- Ba3PCl3 [Pm-3m, cubic]: BEEF-vdW lowest optical phonon at the zone centre (negative if imaginary) 42.17 cm⁻¹
- ZrAuLi2 [Pmm2]: r²SCAN density 6.846 g/cm³, mean distance to the nearest neighbour 2.764 Å, lattice constant a 2.958 Å, lattice constant b 3.446 Å, lattice constant c 7.186 Å, mean distance from the Li site to its 12 nearest neighbours 2.960 Å
- Ca-Ga compound CaGa6 [P4/mmm, tetragonal]: HSE calculated band gap 0.00 eV
- antifluorite Li2O, +2.4% biaxial (110) strain at constant perpendicular cell length: r2SCAN+D3(BJ)-ATM static dielectric constant 7.4 [lab value: unstrained Li2O (Fm-3m): static permittivity 8.8 (polycrystal, 298 K)]
- orthorhombic tridymite (SiO2) [C2221], +0.8% uniaxial strain along [100]: r²SCAN lowest optical phonon at the zone centre (negative if imaginary) 48.98 cm⁻¹
- sodium yttrium indium iodide (Na2YInI6) [R3, rhombohedral]: GGA-PBEsol mean electronic relative permittivity 4.578, long-wavelength refractive index (mean over directions) 2.140
- BaYAu2 [P4/mmm]: PET-OMat-S (machine-learned potential) elastic constant C44 12.13 GPa, Poisson's ratio (Hill average) 0.340, longitudinal speed of sound in a polycrystal 2.792 km/s, transverse speed of sound in a polycrystal 1.374 km/s, elastic Debye temperature 151.6 K
- Au-Ga compound AuGa [P-6m2, hexagonal]: r²SCAN lowest optical phonon at the zone centre (negative if imaginary) 104.9 cm⁻¹